First-principles data

compound & symmetry & case & functional & remark & ionization potential [eV] & experiment \\
\hline
Cu2GaAlS4 & I-4 & (110) surface, ending in CuGaS2 over CuAlS2, from the bulk band edges & r²SCAN & - & 5.45 & - \\
CsNaMoO$_{4}$·2H$_{2}$O (001) surface & #19 & outermost layer O, subsurface O and H, from the bulk band edges & r²SCAN & - & 7.36 & - \\
α-CoV2O6 & C2/m & (001) surface, ending in O over V, from the bulk band edges & r²SCAN+U & - & 6.73 & - \\
ScSe$_{2}$ (201) surface & #12 & outermost layer Se, subsurface Se and Sc, from the bulk band edges & HSE06 & - & 6.16 & - \\
Sr2FeSbO6 & I4/m & (001) surface, ending in Sr2O2 over FeSbO4, from the bulk band edges & HSE06 & - & 4.41 & - \\
ClErO$_{3}$Se (101) surface & #62 & outermost layer O (out of SeO), subsurface Se (out of SeO) and Cl, from the bulk band edges & HSE06 & 4f levels left out & 8.63 & - \\
příbramite (CuSbSe2) & Pnma & (102) surface, ending in Se over 2 Cu, from the bulk band edges & r²SCAN+rVV10 & - & 4.89 & CuSbSe2 (Pnma): ionisation energy = 4.88 eV (hydrazine solution-processed film) \\
Cu$_{2}$F$_{8}$Zr (013) surface & #23 & outermost layer F, subsurface F and F, from the bulk band edges & HSE06 & - & 10.75 & - \\
tetragonal spinel Mn$_{2}$O$_{4}$Ti (110) surface & - & outermost layer a half-occupied layer of Mn, subsurface O, from the bulk band edges & HSE06 & - & 5.12 & - \\
CuInSSe (101) surface & #24 & outermost layer Cu, subsurface Se, from the bulk band edges & r²SCAN & - & 5.09 & - \\
SZr (101) surface & #109 & outermost layer S, subsurface Zr, from the bulk band edges & HSE06 & - & 4.02 & - \\
MgIn2F4 & C2/c & (100) surface, ending in In over F, from the bulk band edges & r²SCAN & - & 3.97 & - \\